## theta-Al$_{2}$Cu, (101) surface, 9.4 Å film
r²SCAN+D3(BJ) results
work function: 4.63 eV

## W$_{5}$Mo$_{7}$ (No. 10)
optB88-vdW results
density of states N(E) averaged over approximately E$_{F}$ ± 0.4 eV: 0.601 states/eV per atom

## Ge2Bi2S5 (P-3m1), sheet, 2 layers
mTASK results
theoretical minimum vertical band gap: 1.318 eV

## Pt$_{3}$Ag$_{5}$ (No. 123), (110) surface, 5.9 Å film
r²SCAN results
surface energy γ: 1.39 J m-2

## SrGe$_{2}$I$_{3}$Br$_{3}$ (No. 8)
LDA results
remark: doubtful: it includes the strain energy of another functional's geometry
mixing energy relative to SrGe$_{2}$Br$_{6}$ and SrGe$_{2}$I$_{6}$ in the C2/m structure: 1.052 meV atom⁻¹

## Fe$_{2}$ZnAl (No. 123), aluminum-site gallium, 1 in 8
PBEsol+DMFT results
maximum dynamically screened moment of a d shell in the paramagnetic state: 1.699 μB
largest instantaneous d-electron local moment: 2.217 μB

## In4Al3P7 (R3m), O substituting for P (site 4 of 7), 1 in 21
r²SCAN results
unit cell dimension a: 4.016 Å
c lattice constant: 69.16 Å
average distance from the dopant site to its 4 nearest neighbors: 2.262 Å
lattice volume change on a per-atom basis: -1.889 %

## Mg$_{2}$ZnN$_{2}$ (No. 12), (100) surface, 9.3 Å film
MACE-MPA-0 (machine-learned potential) results
surface energy γ: 1.44 J m-2